crystal  symmetry  case  method  remark  result
C6H6 adsorbate on Mo(111)  -  -  detailed balance with unit sticking on rev-vdW-DF2  this method missed its lab check on binding energies  log₁₀ of the desorption rate coefficient in s⁻¹ at 200 °C -4.7; log₁₀ of the desorption rate coefficient in s⁻¹ at 300 °C -1.0; log₁₀ of the desorption rate coefficient in s⁻¹ at 400 °C 1.5
the gas-phase dissociative ionization e⁻ + GeBr4 → GeBr3⁺ + Br + 2 e⁻  -  -  r2SCAN-D4//ωB97X-D3(BJ)  not checked against measurements  thermodynamic energy threshold E_thr at 0 K 11.19 eV
aluminum antimonide  -  substitutional Zr on the Al site  DD-RSH-CAM  a charge may not be stable; this method missed its lab check  lowest stable charge state q -2 e
Li2RhAl  No. 216  -  r2SCAN + Boltzmann transport with electron-phonon scattering  this method missed its lab check on Hall coefficients for a constant mean free path  ordinary Hall effect (OHE) coefficient at 295 K (weak field, negative for electrons) 0.411 ×10⁻¹⁰ m³/C; Hall mobility limited by electron-phonon scattering at T = 295 K 5.6 cm²/(V s)
Al(CH3)3 adsorbed on (111)-oriented, Al/Sc-terminated Al3Sc after predeposition of 16.4 Al atoms per nm²  -  1.16 nm² cell  r2SCAN+rVV10//rev-vdW-DF2  the same calculation in rev-vdW-DF2 missed its lab check on clean surfaces; the surface itself rearranges; an adsorbed state may be short-lived  adsorption energy ΔE_ads (exothermic negative) -1.17 eV; adsorption energy relative to that on the clean surface (positive = destabilized) -0.02 eV
gaseous MnCp(C2Me2)(CO)2  -  C2Me2: 2-butyne  PBE0-D3(BJ)  -  molecular dipole moment 3.02 D; E_HOMO -5.73 eV; theoretical ΔE_HOMO-LUMO 5.43 eV; E_ZPE 498.5 kJ mol⁻¹; standard molar entropy at 298 K 498 J/(mol K); harmonic wavenumber of the strongest infrared band 2075 1/cm
a-Si2N2O surface with 1.7 NH2 nm⁻², 3.4 OH nm⁻² and 3.4 NH nm⁻²  -  reaction N-H* + HfCl4 → N-HfCl3* + HCl, 1.18 nm² cell  r2SCAN+rVV10  not checked against measurements; its edge-sharing tetrahedra may be unusually reactive; one patch of a glass that a learned potential made; the slab has a lower form  ΔE_r for forming the adsorbed products from the non-interacting reactants -0.56 eV; reaction energy between isolated reactants and isolated products -0.15 eV; energy cost of desorbing the volatile by-product 0.42 eV
GaHI + I channel of gas-phase GaHI2 dissociation  -  -  B2GP-PLYP-D3(BJ)//ωB97X-D3(BJ)  not checked against measurements  bond dissociation energy (BDE) at 0 K 3.06 eV